| compound | symmetry | system | functional | remark | result |
|---|---|---|---|---|---|
| Al3Ni2 | #164 | unsupported nanowire of diameter 0.66 nm with its axis along [2-1-10], made, 10-atom Al6Ni4 repeat unit | RPBE on rescaled r2SCAN geometries | not checked against measurements | per-atom excess energy E_exc vs. bulk (0 K) 0.967 eV per atom; energy relative to bulk, normalised to the nominal surface area (T = 0 K) 1.82 J m-2 |
| PbZrO3 | Pbam | interstitial Cu | HSE06 | a lower state may be missing; the carriers may be the host's own; this method missed its lab check on levels | spectral width of the emission at room temperature (e⁻ capture, initial q = +2) 0.77 eV |
| 3C-carborundum | #216 | interstitial chromium atom (Cr_i), defect charge +1, spin magnetic moment 5 μB | HSE06 | - | isotropic on-site force constant of Cr 26.1 eV/Å² |
| vacancy-compensated Ba-doped Hf0.25Zr0.75O2 (monoclinic, P21/c) with 3.12% Ba on cation sites and 1.56% vacancies on O sites | - | fully relaxed, single Zr24Hf7BaO63 SQS | LDA | - | mean static relative permittivity at constant strain 19.3; smallest principal component of the clamped static dielectric tensor 15.9; middle principal static relative permittivity at fixed strain 20.4; highest principal static relative permittivity at constant strain 21.6 |
| 6-atom iron cluster on the (111) surface of platinum | - | no chemical reaction with the support | r2SCAN+rVV10 | this method missed its lab check; includes a change of the slab's own moment | energy change on going from the flat-lying to the heaped or upright form 0.91 eV |
| a-Si2N2O (1.7 NH2 nm⁻², 3.4 OH nm⁻², 3.4 NH nm⁻²) | - | etch step (*N)(*O)2SiF + HF(g) + NH3(g) → (*N)(*O)SiF2 + *OH + NH3(g) (HF breaking the Si-O back bond, with NH3 as the proton's relay), reactive Si (initial bond lengths to F, O, O, N of 1.59, 1.62, 1.62, 1.70 Å), scission of the 1.62 Å bond, 1.18 nm² supercell | HSE06-D3(BJ)//r2SCAN+rVV10 | one patch of a glass that a learned potential made; one site of one small amorphous model; the saddle covers only a later part of the step; the surface is metastable, as it has a lower form | calculated E_gap (thin slab, incl. surface states, TS) 5.30 eV |
| a single Cu adatom on Al(111) with In in a quarter of its top layer | - | - | RPBE | the same calculation in r2SCAN+rVV10 missed its lab check on metal adatoms; the adatom is metastable, as it's lower once it enters or rearranges the surface; the added element's arrangement is assumed | adsorption energy relative to the free atom (negative = bound) -2.635 eV |
| bixbyite indium sesquioxide | - | defect pair of tin on the indium site and an indium vacancy (Sn_In–V_In), In sites: CN = 6 to O, d_avg = 2.18 Å, and CN = 6 to O, d_avg = 2.19 Å, M = 1 μB (q = +1), 0 μB (q = 0) | r2SCAN | one charge is never the lowest (negative U); a lower electronic state was found; the host also self-traps holes; such energies were too low in their lab check | Eem^vert (h⁺ capture, initial q = 0) 0.08 eV |
| elemental silicon-I | - | defect pair of a substitutional indium atom and an interstitial chromium atom (In_Si–Cr_i), charge +1, spin 2, about Cs symmetry, nucleus: Si with 4 Si at 2.32 to 2.36 Å, 4.84 Å from the atom with the most spin, mean of 2 alike | r2SCAN on HSE06 geometries | - | Voronoi spin population of the atom 0.008 electrons |
| non-polar Pbcn phase of HfO2 with 9.38% of the cations replaced by Al and 9.38% by P | - | fully relaxed, single Hf26Al3P3O64 SQS | r2SCAN | not checked against measurements | smallest of the three pseudocubic lattice parameters 4.873 Å; intermediate pseudocubic lattice parameter 5.054 Å; longest pseudocubic lattice constant 5.457 Å |
| interstitial H in amorphous In-Ga-Sn-Zn oxide (In:Ga:Sn:Zn = 2:1:1:2) | - | realization no. 6 of the 145-atom cell | HISS | a learned potential made the glass; the activation energy is too high, to judge by measurements on In-Ga-Zn oxides | Em (long-range, from the deepest site), q = +1 1.66 eV |
| Ru(10-10) with adsorbed NH2 and no other surface species or termination layer | - | adsorbed as the whole molecule, 1.09 per square nanometre | r2SCAN+rVV10 | this method missed its lab check | adsorbate binding energy Eb (more negative = stronger binding) -3.63 eV |
| o-Hf0.5Zr0.5O2(100) on a-SiO2 | - | O vacancy (charge -2; 0.4 Å into the orthorhombic Hf0.5Zr0.5O2 from the interface; nearest its centre are Si at 1.0 Å, Zr at 2.1 Å and Hf at 2.2 Å) in a stack | PBEsol on HSE06 geometries | atoms' shifts narrowly missed their lab check; one small model of the interface; the alloy is an ordered stand-in | defect-induced initial-state ΔEB(Si 2p) for one atom at a distance of 3.5 Å from the defect center -0.80 eV; defect-induced initial-state ΔEB(O 1s) for one atom at a distance of 3.6 Å from the defect center -0.65 eV; defect-induced initial-state ΔEB(O 1s) for one atom at a distance of 3.8 Å from the defect center -0.37 eV; defect-induced initial-state ΔEB(Hf 4f) for one atom at a distance of 3.8 Å from the defect center -0.55 eV |
| ferroelectric orthorhombic hafnium dioxide | - | defect pair of nitrogen on the oxygen site and scandium on the hafnium site (N_O–Sc_Hf), charge +1, at a 3-fold site of O, C1 symmetry, local vibrational mode: the only one, mainly a stretch of O-N | r2SCAN | its lab check passed, but had no case like this | mode frequency (harmonic) 945 cm^-1; harmonic frequency ω with nitrogen-15 substituted for the defect's nitrogen-14 atom 928 cm^-1; harmonic wavenumber after ¹⁶O → ¹⁸O isotopic substitution of one oxygen atom 1.41 Å from the defect's nitrogen 921 cm^-1 |
| antipolar orthorhombic (Pbca) HfO2 with Sc on 3.12% of the cation sites and P on 3.12% of the cation sites | - | stress-free, one quasi-random Hf30ScPO64 cell | r2SCAN+rVV10 | - | effective coordination number of O 3.3; mean bond length around O 2.091 Å |
| La_Si defect near the polar-face SiO2/4H-SiC interface | - | C-coordinated site (CN = 4) in 4H-SiC, d = 0.9 Å from interface 2, (000-1) C face in contact with SiO2 | HSE06 | one site in one model; includes a wider rearrangement of the stack | E_opt(0 → -1) above EV of 4H-SiC 2.35 eV; lattice relaxation energy following the vertical 0 → -1 transition 0.50 eV; E_opt(-1 → 0) above EV of 4H-SiC 1.37 eV; lattice relaxation energy following the vertical -1 → 0 transition 0.48 eV; mass-weighted displacement ΔQ between charge states 0 and -1 1.2 amu^½ Å |
| a-Al2O3 (7.2 OH/nm²) | - | C atom (bonded to 3 H and N; one of 4 alike) of intact adsorbed W(NtBu)2(NMe2)2, at a coverage of 0.45/nm² | PBEsol ΔSCF on r2SCAN+rVV10 geometries | its lab check passed, but had no case like this; one small patch, and a learned potential made the glass; the surface is metastable, as it has a lower form; at best metastable, as a reacted form is lower | EB(C 1s) (adsorbate-free surface E_vac = 0, calibrated to one experimental line) 289.94 eV |
| cleavage of the Ge–O bond by HCl in water for the Ge(OH)-OGeOH cluster model of GeO | - | 3 more waters included explicitly, 1 mol dm⁻³ etchant with its components already associated, proceeds associatively | PBE0-D3(BJ)/SMD//B3LYP-D4 | this method missed its lab check; no saddle was found, so a constrained structure stands in for it | Gibbs energy of activation Δ‡G for TS1 measured from the isolated reactants (formation of the Ge-O bond, 25 °C) 13.2 kJ/mol |
| C54 TiSi2 (131) twin boundary with Zn substituting for Si | - | solute loading 1.37 atoms nm⁻², a the shortest axis, c the longest | r2SCAN + Landauer transport | this method missed its lab check on pure metals' clean boundaries; may not be converged | segregation-induced change in GB specific resistance -0.12 fΩ m²; specific resistance 1.82 fΩ m²; 1 − T̄ (T̄ = mean electron transmission probability) 53.1 %; Landauer conductance per unit area 0.2921 ×10¹⁵ S/m² |
| clean AlSb(110) | - | neutral P atom on Sb's site, 1.61 nm² cell | r2SCAN+rVV10 | - | P Bader charge, top atomic layer -2.04 e; net atomic charge of P from Bader analysis, second layer -2.19 e; Bader charge of P in the third atomic layer -2.16 e; net Bader charge of the phosphorus atom in the fourth atomic layer -2.16 e; QTAIM charge of the P atom in the sixth atomic layer -2.16 e |
| Br-adsorbed Ag(111) (θ = 4.6 Br/nm², initially adsorbate-free surface) | - | reaction 1/2 Br2(g) → Br(surface), A = 0.86 nm² per surface cell | rev-vdW-DF2//r2SCAN+rVV10 | r2SCAN+rVV10 missed its lab check | coverage-averaged reaction energy, 0 → this coverage -1.63 eV; average reaction energy from 3.5 per nm² to this coverage -1.66 eV |
| adsorbate-free β-phase Ga2O3(010) | - | ordered monolayer of the sulfonic acid C6H6O3S (R-SO3H → RSO3* + H*, R = phenyl, H* on a surface anion) | rev-vdW-DF2 | not checked against measurements; the uncoated surface has a lower, rebuilt form; a small difference, which magnifies errors | ΔE per added molecule (1.46 → 2.91 molecules/nm², ΔE < 0 favorable) -2.5 eV; ΔE per added molecule (2.91 → 4.37 molecules/nm², ΔE < 0 favorable) -2.1 eV |
| amorphous In-Zn oxide (In:Zn = 2:1) | - | O atom (of a hydroxyl; neighbours Zn at 2.02 Å (which has 4 O), Zn at 2.13 Å (5 O), In at 2.24 Å (6 O); H at 0.982 Å; 0.98 Å from the defect) at interstitial H (charge +1; as a hydroxyl; nearest metals Zn at 2.3 Å, In at 2.6 Å, In at 2.6 Å, Zn at 2.6 Å and In at 2.9 Å), 1 eV broadening, energy scale calibrated to ZnO's measured peak | r2SCAN with half a core hole | such values missed their lab check; a learned potential made the glass | O K-edge onset energy (σ = 0.25 Mb) 534.12 eV; spectral centroid Ec of the oxygen K-edge absorption in the range 528 to 548 eV 539.82 eV; 1st peak energy in O K-XANES (of 3 peaks) 536.4 eV; energy of the 2nd of 3 peaks in the O K-edge XANES 537.8 eV; O K-edge XANES peak position (peak 3 of 3) 540.4 eV |
| monoclinic zirconium oxide | #14 | defect pair of hafnium on the zirconium site and silicon on the zirconium site (Hf_Zr–Si_Zr), charge -1, spin 1/2, about C1 symmetry, nucleus: O with 1 Si at 1.66 Å, 1 Hf at 2.12 Å and 1 Zr at 2.22 Å, 1.66 Å from the atom with the most spin | DD-PBE0 on HSE06 geometries | - | ¹⁷O isotropic hyperfine coupling constant -62.6 MHz; anisotropic ¹⁷O hyperfine coupling constant b (A∥ = a + 2b) -8.77 MHz; nuclear quadrupole coupling constant of ¹⁷O -3.26 MHz; Voronoi spin population of the atom 0.054 electrons |
| diffusion of the pair of substitutional Si and a vacancy on Ta sites along the (0001) twin boundary in WC-type TaN | - | - | r2SCAN | not checked against measurements | Em along [11-20] 3.80 eV; Em along [-1100] 3.80 eV |
| substitutional Re on the Ta site in amorphous Ta50Si20N30 | - | mean value over the sites sampled | r2SCAN | not checked against measurements; a learned potential made the glass; only 2 sites gave a value; sites were chosen for an easy hop of the host's atom | vacancy binding energy, Eb, with a neighbouring Ta vacancy (positive if attractive) -0.12 eV; vacancy-mechanism activation energy referenced to Ta self-diffusion, ΔEm − Eb with Eb positive for attraction -0.29 eV |
| the gas-phase oxidative addition Pt(CH3)2(CO) + CH3CH2I → Pt(C2H5)(CH3)2I(CO) | - | - | PW6B95-D3(BJ)//ωB97X-D3(BJ) | the same calculation in ωB97M-V missed its lab check on activation energies; backside and radical paths weren't searched | ΔH‡ (298 K, singlet path, vs. separated reactants) 32.6 kJ/mol |
| elementary step HCOOH* → COOH* + H* on EtCp-covered Ir(111) (1.2 EtCp nm⁻²) | - | lateral cell area: 1.61 nm² | RPBE//rev-vdW-DF2 | not checked against measurements | reaction energy at infinite separation of the adsorbed species -0.52 eV |
| an antiparallel bilayer of H-WTe2 on GaS in AbbA CbC stacking | - | sites lettered from the bottom, anions in capitals, strained to a common lattice | optB86b-vdW | not checked against measurements | VBM relative to the vacuum level above -4.894 eV; CB edge position vs. top vacuum level -3.897 eV |
| h-BN | P63/mmc | B on N's site, net spin 1 μB at charge -1 and 0 μB at charge -2 | HISS | this method missed its lab check | E(-1/-2) - E_VBM 5.38 eV; E_CBM - E(-1/-2) 0.88 eV |
| reaction of HfCl4 with CH3CH2OH to form Hf(CH3CH2O)Cl3 and HCl in the gas phase | - | - | ωB97M-V//ωB97X-D3(BJ) | - | κ_Eck at 100 °C for the highest-lying TS 1; κ_Eck at 200 °C for the highest-lying TS 1; κ_Eck at 300 °C for the highest-lying TS 1; κ_Eck at 400 °C for the highest-lying TS 1 |
| elementary step SiBrI3* → SiBrI2* + I* on the Si-terminated ZrSi2(021) surface, axes c < a < b | - | - | harmonic transition-state theory on optB88-vdW//rev-vdW-DF2 | the same calculation in rev-vdW-DF2 missed its lab check on barriers; an adsorbed state has a lower form, perhaps behind a barrier; no saddle, as the path falls straight to the products | log10 k_fwd (s⁻¹) at 200 °C 12.6; log10 k_fwd (s⁻¹) at 300 °C 12.5; log10 k_fwd (s⁻¹) at 400 °C 12.4 |